rev-vdW-DF2//r2SCAN+rVV10 gives the reaction Ga(acac)2* + F* → Ga vacancy + GaF(acac)2(g) at a top Ga atom (originally bonded to 5 F) on amorphous GaF3 (1.39 nm² cell) (remark: not checked against measurements; a state may be metastable; one site of one small amorphous model) an energy to desorb the etch product of 2.55 eV.